crystal; case; theory; remark; ε(0/-1) − E_VBM (orthorhombic Hf0.5Zr0.5O2) [eV]; EC − ε(0/-1) for orthorhombic Hf0.5Zr0.5O2 [eV]; defect level (0/-1) above EV of a-Al2O3 [eV]; CTL (0/-1) depth below the a-Al2O3 CBM [eV]
interstitial H near the orthorhombic Hf0.5Zr0.5O2(100)/amorphous Al2O3 interface; 5.4 Å into the amorphous Al2O3 from interface 2, bonded to 1 O at charge +1, bonded to 2 Al at charge -1; hybrid DFT (HSE06); "one site in one model; a metastable level; its depth differs with its charge; this method missed its lab check"; 2.28; 3.28; 2.00; 3.43